r²SCAN+rVV10 run on C16H12F4N2 (P2_1/c) finished: electron mass (at 12° from c) = 1.1 m_e, electron mass (at 12° from the normal to the bc plane) = 5.9 m_e
r²SCAN+rVV10 run on plutonium(IV) bromide (PuBr4) (C2/m) finished: electron mass (along b) = 12 m_e, electron mass (at 18° from a) = 36 m_e, electron mass (at 18° from the normal to the ab plane) = 37 m_e
r²SCAN+rVV10 run on C12H24CdN10O10 (P-1) finished: electron mass (at 5° from the normal to the bc plane) = 7.1 m_e, electron mass (at 3° from b) = 26 m_e
r²SCAN+rVV10 run on Cd2AsCl (Pmma) finished: electron mass (along b) = 0.12 m_e, electron mass (along a) = 0.20 m_e, electron mass (along c) = 0.24 m_e
r²SCAN+U+rVV10 run on vanadyl molybdate (VMoO5) (P1) finished: electron mass (at 12° from the normal to the bc plane) = 2.8 m_e, electron mass (at 12° from b) = 3.5 m_e, electron mass (at 6° from the normal to the ab plane) = 15 m_e
r²SCAN+U run on Ce1 Cl5 Na2 (Cmcm) finished: electron mass (along a) = 36 m_e
DFT-r2SCAN run on Ca2 Li3 Pa1 S6 (C2/m) finished: electron mass (along b) = 24 m_e, electron mass (at 12° from a) = 25 m_e, electron mass (at 12° from the normal to the ab plane) = 48 m_e
DFT-r2SCAN run on CsRb3Zn2Pb2 (Pm) finished: electron mass (at 18° from a) = 0.24 m_e, electron mass (along b) = 0.26 m_e, electron mass (at 18° from the normal to the ab plane) = 0.35 m_e
r²SCAN+rVV10 run on K1 La1 Mn1 Te3 (Cmcm) finished: electron mass (along c) = 2.3 m_e, electron mass (along a) = 2.6 m_e, electron mass (along b) = 6.7 m_e
DFT-r2SCAN run on Ca1 Mg2 O7 Ti2 (Imm2) finished: electron mass (along a) = 0.89 m_e, electron mass (along c) = 8.5 m_e, electron mass (along b) = 12 m_e
DFT-r2SCAN run on Mg2 O4 Zr1 (C2/m) finished: electron mass (along b) = 0.53 m_e, electron mass (at 36° from a) = 1.2 m_e, electron mass (at 36° from the normal to the ab plane) = 2.4 m_e
r²SCAN+rVV10 run on Cl2 Cs2 F4 Nb1 (C2/m) finished: electron mass (at 4° from a) = 6.5 m_e, electron mass (along b) = 24 m_e
DFT-r2SCAN run on gamma-aluminium hydride finished: electron mass (along a) = 0.44 m_e, electron mass (along c) = 0.71 m_e, electron mass (along b) = 0.75 m_e
DFT-r2SCAN run on LiSrBS3 (Pnma) finished: electron mass (along b) = 0.71 m_e, electron mass (along c) = 1.3 m_e, electron mass (along a) = 2.1 m_e
r²SCAN+rVV10 run on C12H19Ga (P-1) finished: electron mass (normal to the ac plane) = 3.1 m_e, electron mass (along a) = 19 m_e, electron mass (along c) = 35 m_e
r²SCAN+rVV10 run on Ba6 Bi4 O1 (P4/mnc) finished: electron mass (in the ab plane) = 0.61 m_e, electron mass (along c) = 0.47 m_e
r²SCAN+rVV10 run on cadmium pertechnetate (CdTc2O8) (P-3m1) finished: electron mass (in the ab plane) = 8.3 m_e, electron mass (along c) = 3.1 m_e
r²SCAN+rVV10 run on arsenous iodide (AsI3) (P-31m) finished: electron mass (in the ab plane) = 0.69 m_e, electron mass (along c) = 0.99 m_e
DFT-r2SCAN run on Bi1 Ca4 O1 P1 (I4mm) finished: electron mass (in the ab plane) = 0.23 m_e, electron mass (along c) = 1.2 m_e
r²SCAN+rVV10 run on C15H12BrN3O (P2_1) finished: electron mass (along b) = 3.0 m_e
r²SCAN+U run on Ba1 Br1 Co1 O2 (Cmcm) finished: electron mass (along c) = 0.85 m_e, electron mass (along a) = 4.0 m_e
DFT-r2SCAN run on F8 Pb3 Ra1 (I4/mmm) finished: electron mass (in the ab plane) = 2.7 m_e, electron mass (along c) = 0.86 m_e
r²SCAN+rVV10 run on C7H6N2S (P2_1/m) finished: electron mass (at 28° from [10−1]) = 5.2 m_e, electron mass (along b) = 9.2 m_e, electron mass (along [101]) = 14 m_e
DFT-r2SCAN run on RbLiTeO3·2H2O (P1) finished: electron mass (at 13° from a) = 0.74 m_e, electron mass (at 13° from b) = 0.90 m_e, electron mass (at 3° from the normal to the ab plane) = 2.5 m_e
r²SCAN+U+rVV10 run on Cd1 Cl6 Mn1 Pb1 (P-31c) finished: electron mass (in the ab plane) = 1.2 m_e, electron mass (along c) = 1.0 m_e
DFT-r2SCAN run on Cu2 Ge1 S2 Se2 Zn1 (Pmn2_1) finished: electron mass (along a) = 0.13 m_e, electron mass (along c) = 0.14 m_e, electron mass (along b) = 0.18 m_e
r²SCAN+rVV10 run on ordered In0.5Al0.5Cl3 (C2) finished: electron mass (at 11° from the normal to the bc plane) = 0.89 m_e, electron mass (along b) = 1.1 m_e, electron mass (at 11° from c) = 1.7 m_e
r²SCAN+rVV10 run on Cl8 Mg3 Sr1 (R-3m) finished: electron mass (in the ab plane) = 0.50 m_e, electron mass (along c) = 0.43 m_e
DFT-r2SCAN run on I1 Li1 O6 Sr2 (C2/m) finished: electron mass (along b) = 0.68 m_e, electron mass (at 7° from the normal to the bc plane) = 0.77 m_e, electron mass (at 7° from c) = 0.79 m_e
r²SCAN+rVV10 run on As1 Br5 Rb2 (I4mm) finished: electron mass (in the ab plane) = 0.58 m_e, electron mass (along c) = 0.91 m_e
r²SCAN+rVV10 run on C8H24N2O4S (P4_2/nmc) finished: electron mass (in the ab plane) = 0.95 m_e, electron mass (along c) = 1.1 m_e
DFT-r2SCAN run on F6 Mg1 Sn1 Zn1 (P312) finished: electron mass (in the ab plane) = 0.66 m_e, electron mass (along c) = 0.59 m_e